DFT results

When tetragonal SrCa2NSb [P4/mmm, No. 123] is calculated with DFT-PBEsol (remark: doubtful: the cell and its end members may not have kept one structure), the ΔE_mix vs. Pm-3m Ca3NSb and Pm-3m Sr3NSb is 18.25 meV atom⁻¹.